Calculations on NaGaS3 (space group P21) with r²SCAN yield a number of electrons in occupied 4s states per Ga atom of 1.0, a Ga 4s-band center vs. VBM (occupied states) of -7.63 eV, a number of electrons in occupied 4p states per Ga atom of 1.7, a number of electrons in occupied 3p states per S atom of 4.6 and a S 3p-band center vs. VBM (occupied states) of -2.67 eV.

Calculations on K2NaAcCl6 (space group P21/c) with r2SCAN+rVV10 yield a number of electrons in occupied 3p states per K atom of 6.0, a K 3p-band center vs. VBM (occupied states) of -10.85 eV, a number of electrons in occupied 6d states per Ac atom of 1.6, a number of electrons in occupied 5f states per Ac atom of 0.5, an Ac 5f-band center vs. VBM (occupied states) of -0.60 eV and a number of electrons in occupied 3p states per Cl atom of 5.6.

Calculations on Cu3Ge (space group I4/mmm) with r²SCAN yield a number of electrons in occupied 3d states per Cu atom of 9.7, a Cu 3d-band center vs. E_F (occupied states) of -3.54 eV, a number of electrons in occupied 4s states per Ge atom of 1.6, a Ge 4s-band center vs. E_F (occupied states) of -9.30 eV, a number of electrons in occupied 4p states per Ge atom of 3.4 and a Ge 4p-band center vs. E_F (occupied states) of -4.42 eV.

With r²SCAN, we obtain for Ca2Pt7GaAs3 (space group I-4m2) a number of electrons in occupied 5d states per Pt atom of 9.0, a Pt 5d-band center vs. E_F (occupied states) of -3.64 eV, a number of electrons in occupied 4s states per Ga atom of 1.3, a Ga 4s-band center vs. E_F (occupied states) of -7.29 eV, a number of electrons in occupied 4p states per Ga atom of 2.2 and a Ga 4p-band center vs. E_F (occupied states) of -4.92 eV.

Calculations on Ba2CmReO6 (space group Fm-3m) with r²SCAN yield a number of electrons in occupied 5d states per Re atom of 4.3, a Re 5d-band center vs. E_F (occupied states) of -4.90 eV, a number of electrons in occupied 2p states per O atom of 5.0 and an O 2p-band center vs. E_F (occupied states) of -4.46 eV.

Calculations on Pd5Ge (space group Cmmm) with r²SCAN yield a number of electrons in occupied 4d states per Pd atom of 9.3, a Pd 4d-band center vs. E_F (occupied states) of -2.71 eV, a number of electrons in occupied 4s states per Ge atom of 1.5, a Ge 4s-band center vs. E_F (occupied states) of -9.05 eV, a number of electrons in occupied 4p states per Ge atom of 2.5 and a Ge 4p-band center vs. E_F (occupied states) of -4.49 eV.

With r2SCAN+rVV10, we obtain for Na2LiAsSe4 (space group I-4) a number of electrons in occupied 4s states per As atom of 1.5, an As 4s-band center vs. VBM (occupied states) of -12.29 eV, a number of electrons in occupied 4p states per As atom of 2.9, a number of electrons in occupied 4p states per Se atom of 4.7 and a Se 4p-band center vs. VBM (occupied states) of -1.80 eV.

With r²SCAN, we obtain for Hf2ZrNi2Pd2As4 (space group Pm) a number of electrons in occupied 4d states per Pd atom of 9.2, a Pd 4d-band center vs. E_F (occupied states) of -3.74 eV, a number of electrons in occupied 4s states per As atom of 1.5, an As 4s-band center vs. E_F (occupied states) of -12.25 eV, a number of electrons in occupied 4p states per As atom of 3.8 and an As 4p-band center vs. E_F (occupied states) of -4.39 eV.